Calculated properties

| compound | space group | method | calculated band gap [eV] |
|---|---|---|---|
| tetragonal Ga₂Cu₉Pt₄Ir | I4/mmm, #139 | HSE06 | 0.00 |